compound; case; functional; remark; result
amorphous In-Ga-Zn oxide (In:Ga:Zn = 3:1:1); O atom (neighbours Ga at 2.09 Å (which has 5 O), In at 2.18 Å (5 O), In at 2.18 Å (6 O), Zn at 2.29 Å (4 O), In at 2.29 Å (6 O)), defect-free, quenched sample 7, 1 eV broadening, energy scale calibrated to ZnO's measured peak; LAK with a full core hole on r²SCAN geometries; "not checked against measurements; a learned potential made the glass"; "peak cross-section of the O K-edge absorption (1st of 4 peaks) 1.10 Mb; peak cross-section of the O K-edge absorption (2nd of 4 peaks) 0.69 Mb; peak cross-section of the O K-edge absorption (3rd of 4 peaks) 0.58 Mb; peak cross-section of the O K-edge absorption (4th of 4 peaks) 0.49 Mb"
amorphous In-Ga-Zn oxide (In:Ga:Zn = 2:3:1); O atom (neighbours Ga at 1.82 Å (which has 4 O), Ga at 1.84 Å (4 O), Zn at 2.09 Å (5 O)), defect-free, quenched sample 5, 1 eV broadening, energy scale calibrated to ZnO's measured peak; r²SCAN with half a core hole; "not checked against measurements; a learned potential made the glass"; "peak cross-section of the O K-edge absorption (1st of 5 peaks) 1.09 Mb; peak cross-section of the O K-edge absorption (2nd of 5 peaks) 0.99 Mb; peak cross-section of the O K-edge absorption (3rd of 5 peaks) 1.05 Mb; peak cross-section of the O K-edge absorption (4th of 5 peaks) 0.65 Mb; peak cross-section of the O K-edge absorption (5th of 5 peaks) 0.54 Mb"
amorphous Ga-Zn oxide (Ga:Zn = 1:1); "O atom (of a hydroxyl; neighbours Ga at 1.90 Å (which has 4 O), Zn at 2.14 Å (4 O), Zn at 2.33 Å (4 O); H at 0.989 Å; 0.99 Å from the defect) at interstitial H (charge +1; as a hydroxyl; nearest metals Ga at 2.4 Å, Ga at 2.6 Å, Zn at 2.6 Å, Zn at 2.6 Å and Zn at 2.6 Å), 1 eV broadening, energy scale calibrated to ZnO's measured peak"; r²SCAN with a full core hole; "not checked against measurements; a learned potential made the glass; includes a lasting rearrangement of the glass"; "peak cross-section of the O K-edge absorption (1st of 2 peaks) 0.85 Mb; peak cross-section of the O K-edge absorption (2nd of 2 peaks) 1.48 Mb"
a-InGaZnO (In:Ga:Zn = 1:3:2); "O atom (neighbours Ga at 1.82 Å (which has 4 O), Zn at 1.90 Å (4 O), In at 2.18 Å (5 O); 3.05 Å from the defect) at an O vacancy (charge 0; the missing O was bonded to 2 Ga and 1 Zn; nearest metals Ga at 1.7 Å, Ga at 1.7 Å, Zn at 2.8 Å, Ga at 3.2 Å and Ga at 3.3 Å), 1 eV broadening, energy scale calibrated to ZnO's measured peak"; r²SCAN with a full core hole; "not checked against measurements; a learned potential made the glass"; "peak cross-section of the O K-edge absorption (1st of 2 peaks) 0.88 Mb; peak cross-section of the O K-edge absorption (2nd of 2 peaks) 0.99 Mb"